Calculated properties

intermediate in the aqueous cleavage of the Si-C bond of SiF3-C2H5 (a cluster model of a low-k film, as made or after a plasma) by F⁻, 3 further explicit waters, etchant at 1 mol/L, associative path; at this point: adduct | ωB97M-V/SMD//B3LYP-D4 | Si–C(leaving group) Wiberg bond index 0.71 | charge of the central Si in Knizia's intrinsic atomic orbital scheme 1.89 e | q<sub>IAO</sub>(leaving C) -0.72 e | Wiberg bond order (WBO) of the new silicon–oxygen bond 0.30
the intermediate in the aqueous cleavage of the Si-C bond of SiF3-CH2SiH3 (a cluster model of SiC or SiCO) by water (helped by NH3), 3 further explicit waters, etchant at 1 mol/L, associative path; at this point: adduct | ωB97M-V/SMD//B3LYP-D4 | Si–C(leaving group) Wiberg bond index 0.76 | charge of the central Si in Knizia's intrinsic atomic orbital scheme 1.89 e | q<sub>IAO</sub>(leaving C) -1.12 e | Wiberg bond order (WBO) of the new silicon–oxygen bond 0.69
the first transition state in the aqueous cleavage of the Si-C bond of Si(CH3)(OH)2-CH3 (a cluster model of a low-k organosilicate) by water, 3 further explicit waters, in pure water, dissociative path; at this point: Si-C breaks and 3 H transfers | ωB97M-V/SMD//B3LYP-D4 | Si–C(leaving group) Wiberg bond index 0.44 | charge of the central Si in Knizia's intrinsic atomic orbital scheme 1.73 e | q<sub>IAO</sub>(leaving C) -0.92 e